As substituting for Si at the Σ5 (001) twist grain boundary in diamond-cubic Si, substituting on the most open Si site, charge 0, one solute atom per 1.48 nm² / DFT (r2SCAN) (remark: not checked against measurements; a carrier is delocalized, so it depends on the cell's size) / E_seg vs. substitutional solute in bulk Si (E_seg < 0: segregation favored) -0.22 eV